With HSE06 hybrid DFT, we obtain for In1 Ru2 Sn1 (space group P4/mmm) an electronic density of states near the Fermi level (within about 0.4 eV) of 0.264 states/eV per atom.
With AM05, we obtain for aluminum-site sodium (site 2 of 3) in Al6 Fe1 (space group Cmcm) (substitution level 1/24) (remark: doubtful: it includes the strain energy of another functional's geometry) an energy of substitution of 1.6 eV.
With r2SCAN meta-GGA, we obtain for a neutral N vacancy (next to 4 Mo and 1 Ta) in Ta2MoN3 (space group Pmc21) (24-atom cell) an average outward relaxation of the first-neighbor shell around the defect of -0.049 Å and a largest displacement of a host atom of 0.136 Å.
With rVV10, we obtain for a 2D form of Se6 Ta1 Ti1 Zr1 (space group R3) (2L) an energy of cleavage of 0.5 J/m^2.
With DFT (PBEsol), we obtain for BaPd2SnSb (space group P21/m) a softest optical mode frequency at q = 0 (negative if unstable) of 31.96 cm^-1.
With MACE-MPA-0 (machine-learned potential), we obtain for the In1 Pt3 Rh1(001) surface (space group Cmcm) (7.9 Å thick) a surface energy of 1.7 J/m^2.
With vdW-DF-cx, we obtain for AgAu3Al4S2Te6 (space group P1) (remark: doubtful: it includes the strain energy of another functional's geometry) a mixing energy relative to Ag2Al2STe3 and Au2Al2STe3 in the P1 structure of 20.54 meV/atom.
Calculations on Zr3GaC (space group Cmcm) with r2SCAN meta-GGA yield a cell volume per atom of 18 Å³ per atom.
Calculations on the (11-20) surface of LaNiSi2 (space group R-3m) (3.9 Å film) with HSE06 hybrid DFT (remark: doubtful: it includes the strain energy of another functional's geometry) yield a surface energy of 1.4 J/m^2.
With TM, we obtain for a neutral krypton interstitial in Cl6 K1 Ni1 Rh1 (space group P312) (27-atom cell, chemical potentials of the pure elements) (remark: doubtful: it includes the strain energy of another functional's geometry) a ΔEf of 1.0 eV.
With PET-MAD-S 1.6 (machine-learned potential), we obtain for Al1 Ga7 P2 Sb6 (space group R3m) a C44 of 30.65 GPa, a Poisson's ratio (Voigt–Reuss–Hill average) of 0.248 and an empirically estimated Vickers hardness of 4.992 GPa.
Calculations on As4 Pd4 Zr3 (space group I-42m) with PET-MAD-S 1.6 (machine-learned potential) yield a Γ-point frequency of the computational cell's topmost phonon branch of 230.5 cm^-1.